- HCl/a-HfO2 (coverage 15.1 nm⁻², clean starting surface), 1.20 nm² supercell: r²SCAN+rVV10 (remark: a rebuilt layer, which a real surface needn't reach; one patch of a glass that a learned potential made) mean Bader charge (added H bonded to 1 O) 0.63 e, mean H-O bond length (added H bonded to 1 O) 0.983 Å